Calculated properties

wurtzite GaN (P63mc), B on Ga's site next to Ca on Ga's site, charge -1, Cs symmetry, local vibrational mode: the 8th highest of 8 found about its light atoms, in a phonon gap
functional: r2SCAN meta-GGA
remark: its lab check passed, but had no case like this; the structure may be metastable in r2SCAN
¹¹B→¹⁰B isotope shift of the harmonic frequency for the defect's B atom: 3.9 cm-1